First-principles data

We ran r²SCAN on a 2D slab of MgI2 and found that its calculated minimum vertical band gap is 4.712 eV. We ran GGA-PBEsol on AgAu4Sn (F-43m) (remark: without LO-TO splitting) and found that its highest-frequency Γ mode without LO–TO splitting is 228 1/cm.